[rev-vdW-DF2] CHOH adsorbate on the Ru(0001) slab with a pre-existing adlayer of 1.9 Cp rings/nm², 1.59 nm² surface supercell (remark: this method missed its lab check on clean surfaces; an adsorbed state may be short-lived; the clean surface's cell may differ in width): ΔΔE_ads vs. clean surface (positive = weaker binding) = 0.05 eV
[optB88-vdW//rev-vdW-DF2] H₂ on (CH₃)₃CN/Mo(110) at a precoverage of 2.9 (CH₃)₃CN/nm², 1.75 nm² surface supercell (remark: the same calculation in rev-vdW-DF2 missed its lab check on clean surfaces; an adsorbed state may be short-lived; it may split as it lands; the clean surface's cell may differ in width): ΔΔE_ads vs. clean surface (positive = weaker binding) = 0.02 eV